Compound & Case & Theory & Remark & Result \\
\hline
bare tetragonal SrTiO3(001), TiO2-ended & ordered monolayer of the phosphonic acid C12H27O3P (R-PO(OH)2 → RPO3H* + H*, R = dodecyl, H* on a surface anion) & optB88-vdW on rev-vdW-DF2 geometries & not checked against measurements; a small difference, which magnifies errors & grafting energy per additional molecule between grafting densities of 2.20 and 3.30 nm⁻² (negative = favourable) -5.2 eV \\
clean aluminum (111) surface & ordered monolayer of the phosphonic acid C6H7O3P (R-PO(OH)2 → RPO3H* + ½ H2, R = phenyl) & rev-vdW-DF2 & not checked against measurements; a thicker slab binds a little more weakly; a small difference, which magnifies errors & grafting energy per additional molecule between grafting densities of 3.63 and 4.15 nm⁻² (negative = favourable) -2.5 eV; grafting energy per additional molecule between grafting densities of 4.15 and 4.84 nm⁻² (negative = favourable) -2.7 eV \\
clean platinum (111) surface & ordered monolayer of the phosphonic acid C4H11O3P (R-PO(OH)2 → RPO3* + H2, R = butyl) & optB88-vdW on rev-vdW-DF2 geometries & not checked against measurements; a small difference, which magnifies errors & grafting energy per additional molecule between grafting densities of 3.75 and 4.28 nm⁻² (negative = favourable) -0.6 eV; grafting energy per additional molecule between grafting densities of 4.28 and 5.00 nm⁻² (negative = favourable) -0.1 eV \\
clean gold (111) surface & ordered monolayer of the alkyne C12H5F17 (R-C≡CH → RCC* + ½ H2, R = 1H,1H,2H,2H-perfluorodecyl) & rev-vdW-DF2 & not checked against measurements; without the herringbone reconstruction; a small difference, which magnifies errors & grafting energy per additional molecule between grafting densities of 2.29 and 2.75 nm⁻² (negative = favourable) -0.6 eV; grafting energy per additional molecule between grafting densities of 2.75 and 3.43 nm⁻² (negative = favourable) -0.7 eV \\
clean rhenium (0001) surface & ordered monolayer of the carboxylic acid C19H38O2 (R-COOH → RCOO* + ½ H2, R = octadecyl) & BEEF-vdW on rev-vdW-DF2 geometries & not checked against measurements; a small difference, which magnifies errors & grafting energy per additional molecule between grafting densities of 3.81 and 4.36 nm⁻² (negative = favourable) -2.1 eV; grafting energy per additional molecule between grafting densities of 4.36 and 5.08 nm⁻² (negative = favourable) -0.4 eV \\
unfunctionalized RuO$_2$(110) & ordered monolayer of the phosphonic acid C6H7O3P (R-PO(OH)2 → RPO3H* + H*, R = phenyl, H* on a surface anion) & rev-vdW-DF2 & not checked against measurements; r2SCAN+rVV10's magnetism here may be an artefact; a small difference, which magnifies errors; at one density or more, not every molecule is bonded to the surface; at one density or more, protons moved, so the layer isn't quite the equation's product; at one density or more, without spin, though the layer may be magnetic & grafting energy per additional molecule between grafting densities of 3.40 and 5.10 nm⁻² (negative = favourable) -0.9 eV \\
bare β-Ga2O3(010) & ordered monolayer of the thiol C10H5F17S (R-SH → RS* + H*, R = 1H,1H,2H,2H-perfluorodecyl, H* on a surface anion) & r2SCAN+rVV10 on rev-vdW-DF2 geometries & not checked against measurements; the uncoated surface has a lower, rebuilt form; a small difference, which magnifies errors & grafting energy per additional molecule between grafting densities of 1.46 and 2.91 nm⁻² (negative = favourable) -2.8 eV \\
clean molybdenum (110) surface & ordered monolayer of the carboxylic acid C7H5F9O2 (R-COOH → RCOO* + ½ H2, R = 1H,1H,2H,2H-perfluorohexyl) & rev-vdW-DF2 & not checked against measurements; a small difference, which magnifies errors; at one density or more, a carboxylate has bent over, and binds through its carbon too & grafting energy per additional molecule between grafting densities of 2.38 and 2.86 nm⁻² (negative = favourable) -2.3 eV; grafting energy per additional molecule between grafting densities of 2.86 and 3.58 nm⁻² (negative = favourable) -2.8 eV \\
clean tantalum (110) surface & ordered monolayer of the sulfonic acid C8H18O3S (R-SO3H → RSO3* + ½ H2, R = octyl) & optB88-vdW on rev-vdW-DF2 geometries & not checked against measurements; a small difference, which magnifies errors & grafting energy per additional molecule between grafting densities of 3.72 and 4.35 nm⁻² (negative = favourable) -3.5 eV; grafting energy per additional molecule between grafting densities of 4.35 and 5.21 nm⁻² (negative = favourable) -3.2 eV \\
hydroxylated alpha-Al$_2$O$_3$(1$\bar{1}$02), 4.1 terminal OH nm⁻² and 4.1 bridging OH nm⁻² & ordered monolayer of the aminosilane C10H17NSi (O-H* + R-SiMe2(NMe2) → O-SiMe2R* + HNMe2, R = phenyl) & rev-vdW-DF2 & not checked against measurements; a small difference, which magnifies errors & grafting energy per additional molecule between grafting densities of 2.05 and 2.74 nm⁻² (negative = favourable) -0.4 eV \\
clean rhodium (111) surface & ordered monolayer of the carboxylic acid C12H24O3 (R-COOH → RCOO* + ½ H2, R = 11-hydroxyundecyl) & optB88-vdW on rev-vdW-DF2 geometries & not checked against measurements; a small difference, which magnifies errors & grafting energy per additional molecule between grafting densities of 4.02 and 4.60 nm⁻² (negative = favourable) -2.1 eV; grafting energy per additional molecule between grafting densities of 4.60 and 5.36 nm⁻² (negative = favourable) -1.9 eV \\
bare Ni(111) & ordered monolayer of the alkyne C10H18 (R-C≡CH → RCC* + ½ H2, R = octyl) & optB88-vdW on rev-vdW-DF2 geometries & not checked against measurements; a small difference, which magnifies errors & grafting energy per additional molecule between grafting densities of 3.85 and 4.81 nm⁻² (negative = favourable) -2.3 eV; grafting energy per additional molecule between grafting densities of 4.81 and 5.50 nm⁻² (negative = favourable) -2.5 eV \\